{"compound": "C–H bond cleavage in chemisorbed CH, leaving C and H adatoms on Ir(111)", "method": "rev-vdW-DF2", "remark": "this method missed its lab check", "forward activation barrier from the adsorbed reactant [eV]": 1.10}
{"compound": "Al(CH₃)₂Br_ad → Al(CH₃)₂_ad + Br_ad on Al-terminated γ-TiAl (110)", "method": "optB88-vdW//rev-vdW-DF2", "remark": "the same calculation in rev-vdW-DF2 missed its lab check; the top lies below the separated reactants or products", "forward activation barrier from the adsorbed reactant [eV]": 0.10, "ETS − E(gas-phase reactant) [eV]": -1.22}
{"compound": "the reaction Ir(C2H4)2(Cp)* → Ir(cyclo[CCHCHCHCH])(C2H4)2* + H* on Si-terminated IrSi(011) (axes b < a < c)", "method": "RPBE//rev-vdW-DF2", "remark": "an adsorbed state has a lower form, perhaps behind a barrier; the reactant is unbound in this method, so this means little", "forward activation barrier from the adsorbed reactant [eV]": 0.90}
{"compound": "the reaction Rh(hfac)(CO)* → Rh(hfac)* + CO* on Rh(111)", "system": "hfac: hexafluoroacetylacetonate", "method": "r2SCAN+rVV10//rev-vdW-DF2", "remark": "the same calculation in rev-vdW-DF2 missed its lab check; the slab's lower magnetic state isn't used", "forward activation barrier from the adsorbed reactant [eV]": 0.48}
{"compound": "surface decomposition of TaI₅* to TaI₄* + I* on the Si termination of TaSi₂(101̄2)", "method": "optB88-vdW//rev-vdW-DF2", "remark": "the same calculation in rev-vdW-DF2 missed its lab check; the saddle has no imaginary mode on a rigid slab; the saddle is mainly another motion than the bond's breaking; further bonds break past the saddle", "forward activation barrier from the adsorbed reactant [eV]": 0.12, "ETS − E(gas-phase reactant) [eV]": -2.49}
{"compound": "surface decomposition of SiICH₂CHCH₂* to SiCH₂CHCH₂* + I* on the Si termination of NiSi₂(111)", "method": "r2SCAN+rVV10//rev-vdW-DF2", "remark": "the same calculation in rev-vdW-DF2 missed its lab check", "forward activation barrier from the adsorbed reactant [eV]": 0.24}
{"compound": "Mo(NH₃)F₆(ad) → Mo(NH₃)F₅(ad) + F(ad) on β-Mo₂N(001) (Mo/N-terminated)", "method": "rev-vdW-DF2", "remark": "this method missed its lab check; the program warned about an electronic state", "forward activation barrier from the adsorbed reactant [eV]": 0.18}
{"compound": "fragmentation of adsorbed CHCCC into CHC and C2 adspecies on Al-terminated Al₃Ta(110)", "method": "r2SCAN+rVV10//rev-vdW-DF2", "remark": "the same calculation in rev-vdW-DF2 missed its lab check", "forward activation barrier from the adsorbed reactant [eV]": 1.77}
{"compound": "surface decomposition of SiH₃F* to SiH₂F* + H* on the Si termination of Mo₅Si₃(110)", "method": "optB88-vdW//rev-vdW-DF2", "remark": "the same calculation in rev-vdW-DF2 missed its lab check; the barrier may be too low, as DFT didn't follow the whole path; it probably has a faster way to split", "forward activation barrier from the adsorbed reactant [eV]": 0.03, "ETS − E(gas-phase reactant) [eV]": -1.10}
{"compound": "fragmentation of adsorbed SiCl₂SiCl₃ into SiCl₃ and SiCl₂ adspecies on Si-terminated Mo₃Si(110)", "method": "optB88-vdW//rev-vdW-DF2", "remark": "the same calculation in rev-vdW-DF2 missed its lab check", "forward activation barrier from the adsorbed reactant [eV]": 0.43}
{"compound": "BBr* dissociation to B* and Br* on the Mo(110) surface", "method": "r2SCAN+rVV10//rev-vdW-DF2", "remark": "the same calculation in rev-vdW-DF2 missed its lab check", "forward activation barrier from the adsorbed reactant [eV]": 0.04}
{"compound": "the reaction CHC* → CH* + C* on N-terminated ε-TaN(10-11)", "method": "rev-vdW-DF2", "remark": "this method missed its lab check", "forward activation barrier from the adsorbed reactant [eV]": 2.40}
{"compound": "fragmentation of adsorbed CH₂NH into CH₂ and NH adspecies on Al-terminated Al₃Ti(110)", "method": "optB88-vdW//rev-vdW-DF2", "remark": "the same calculation in rev-vdW-DF2 missed its lab check", "forward activation barrier from the adsorbed reactant [eV]": 1.00, "ETS − E(gas-phase reactant) [eV]": -0.64}
{"compound": "SiF₄(a) → SiF₃(a) + F(a) on the Si-terminated (112) face of the tetragonal polymorph of MoSi₂", "method": "r2SCAN+rVV10//rev-vdW-DF2", "remark": "the same calculation in rev-vdW-DF2 missed its lab check; DFT didn't follow the whole path", "forward activation barrier from the adsorbed reactant [eV]": 0.91, "ETS − E(gas-phase reactant) [eV]": 0.65}
{"compound": "C–H bond cleavage in chemisorbed CH, leaving C and H adatoms on Co(0001)", "method": "rev-vdW-DF2", "remark": "this method missed its lab check", "forward activation barrier from the adsorbed reactant [eV]": 1.03}
{"compound": "SiHN(CH₃)₂* → N(CH₃)₂* + SiH* on TiSi(210) (Si-term., b < c < a)", "method": "r2SCAN+rVV10//rev-vdW-DF2", "remark": "the same calculation in rev-vdW-DF2 missed its lab check", "forward activation barrier from the adsorbed reactant [eV]": 1.08}
{"compound": "reaction CO* → C* + O* on Si-terminated CoSi₂(111)", "method": "optB88-vdW//rev-vdW-DF2", "remark": "the same calculation in rev-vdW-DF2 missed its lab check; the surface itself rearranges; a much lower path may exist", "forward activation barrier from the adsorbed reactant [eV]": 2.08, "ETS − E(gas-phase reactant) [eV]": 0.63}
{"compound": "surface decomposition of SiCl₂OCH₃* to SiClOCH₃* + Cl* on the Si termination of NbSi₂(101̄2)", "method": "r2SCAN+rVV10//rev-vdW-DF2", "remark": "the same calculation in rev-vdW-DF2 missed its lab check; the surface itself rearranges", "forward activation barrier from the adsorbed reactant [eV]": 0.52}
{"compound": "surface reaction CHCHCHCHCH_ads → CHCHCH_ads + C₂H₂_ads at the Ni/Si-terminated (111) surface of NiSi", "method": "optB88-vdW//rev-vdW-DF2", "remark": "the same calculation in rev-vdW-DF2 missed its lab check", "forward activation barrier from the adsorbed reactant [eV]": 0.87}
{"compound": "reaction Al(EtCp)Cl2* → AlCl2* + (EtCp)* on Al-terminated RuAl(100)", "method": "optB88-vdW//rev-vdW-DF2", "remark": "the same calculation in rev-vdW-DF2 missed its lab check", "forward activation barrier from the adsorbed reactant [eV]": 1.01, "ETS − E(gas-phase reactant) [eV]": -1.60}
{"compound": "H-transfer step from adsorbed WHBr to the W(110) surface, WHBr* → WBr* + H*", "method": "r2SCAN+rVV10//rev-vdW-DF2", "remark": "the same calculation in rev-vdW-DF2 missed its lab check", "forward activation barrier from the adsorbed reactant [eV]": 0.54}
{"compound": "the reaction Al(C2H5)2(acac)* → Al(C2H5)(acac)* + C2H5* on Al-terminated θ-CuAl2(001)", "system": "acac: acetylacetonate", "method": "r2SCAN+rVV10//rev-vdW-DF2", "remark": "the same calculation in rev-vdW-DF2 missed its lab check", "forward activation barrier from the adsorbed reactant [eV]": 0.45, "ETS − E(gas-phase reactant) [eV]": -1.59}
{"compound": "cyclo[CH(CH₂CH₃)CH₂CH₂CH₂CH₂]_ads → cyclo[C(CH₂CH₃)CH₂CH₂CH₂CH₂]_ads + H_ads at the Al/Co-terminated CoAl(110) surface", "method": "r2SCAN+rVV10//rev-vdW-DF2", "remark": "the same calculation in rev-vdW-DF2 missed its lab check; the slab's lower magnetic state isn't used", "forward activation barrier from the adsorbed reactant [eV]": 0.95, "ETS − E(gas-phase reactant) [eV]": 0.10}
{"compound": "decomposition of adsorbed CH₃C(C)CCH to adsorbed CH₃CC and adsorbed CHC on the Ru(0001) surface", "method": "RPBE//rev-vdW-DF2", "forward activation barrier from the adsorbed reactant [eV]": 1.33}